Within r2SCAN, NbLi$_2$O$_2$N [C2/c] is found to have an unsigned quadrupole coupling constant (QCC) of O of 0.600 MHz, a highest O NQR frequency of 0.175 MHz, a V$_{zz}$ at the N nucleus of -2.66 ×10²¹ V/m², an electric field gradient asymmetry η at the nitrogen nucleus of 0.27, an unsigned quadrupole coupling constant (QCC) of N of 1.32 MHz and a highest N NQR frequency of 1.07 MHz.
Within r2SCAN+U, CrBaP$_2$O$_7$ [P-1] is found to have an unsigned quadrupole coupling constant (QCC) of Cr of 5.92 MHz and a highest Cr NQR frequency of 3.07 MHz.
Within r2SCAN+U, NbCu$_2$NdSr$_2$O$_8$ [I4/mcm] is found to have an unsigned quadrupole coupling constant (QCC) of Cu of 66.4 MHz, a highest Cu NQR frequency of 33.2 MHz, a V$_{zz}$ at the Nb nucleus of -11.3 ×10²¹ V/m², an electric field gradient asymmetry η at the niobium nucleus of 0.00, an unsigned quadrupole coupling constant (QCC) of Nb of 87.2 MHz and a highest Nb NQR frequency of 14.5 MHz.
Within r2SCAN+rVV10, Ti$_2$K$_2$Se$_5$ [C2/c] is found to have an unsigned quadrupole coupling constant (QCC) of Ti of 11.9 MHz and a highest Ti NQR frequency of 2.50 MHz.
ordered Ba$_{0.5}$Sr$_{0.5}$Pt$_5$ [Pmmm] was studied in r2SCAN, where its unsigned quadrupole coupling constant (QCC) of Sr equals 50.6 MHz and its highest Sr NQR frequency equals 8.43 MHz.
Within r2SCAN, Sc2AuAl [P4/mmm] is found to have an unsigned quadrupole coupling constant (QCC) of Al of 5.58 MHz and a highest Al NQR frequency of 1.68 MHz.
Sc4Ni2RuIn [R-3m] was studied in r2SCAN, where its unsigned quadrupole coupling constant (QCC) of Ru equals 48.9 MHz, its highest Ru NQR frequency equals 14.7 MHz, its V$_{zz}$ at the In nucleus equals -1.58 ×10²¹ V/m², its electric field gradient asymmetry η at the indium nucleus equals 0.00, its unsigned quadrupole coupling constant (QCC) of In equals 29.6 MHz and its highest In NQR frequency equals 4.93 MHz.
Within r2SCAN, VLiSeS [P6$_3$mc] is found to have an unsigned quadrupole coupling constant (QCC) of S of 3.96 MHz and a highest S NQR frequency of 1.98 MHz.
Within r2SCAN, Ga$_2$Ir$_2$Ba$_2$B [C2/m] is found to have an unsigned quadrupole coupling constant (QCC) of Ga of 37.7 MHz, a highest Ga NQR frequency of 21.2 MHz, a V$_{zz}$ at the B nucleus of -2.63 ×10²¹ V/m², an electric field gradient asymmetry η at the boron nucleus of 0.06, an unsigned quadrupole coupling constant (QCC) of B of 2.58 MHz and a highest B NQR frequency of 1.29 MHz.
Within r2SCAN, Pt$_4$BaGe$_4$ [I4/m] is found to have an unsigned quadrupole coupling constant (QCC) of Ge of 43.2 MHz and a highest Ge NQR frequency of 7.18 MHz.
Within r2SCAN+rVV10, C$_7$H$_2$NBr$_2$Cl [P2$_1$/m] is found to have an unsigned quadrupole coupling constant (QCC) of N of 3.89 MHz, a highest N NQR frequency of 3.01 MHz, a V$_{zz}$ at the Br nucleus of 80.2 ×10²¹ V/m², an electric field gradient asymmetry η at the bromine nucleus of 0.13, an unsigned quadrupole coupling constant (QCC) of Br of 599 MHz and a highest Br NQR frequency of 300 MHz.
MnVS4 [C2/m] was studied in r2SCAN+rVV10, where its unsigned quadrupole coupling constant (QCC) of V equals 5.11 MHz and its highest V NQR frequency equals 1.09 MHz.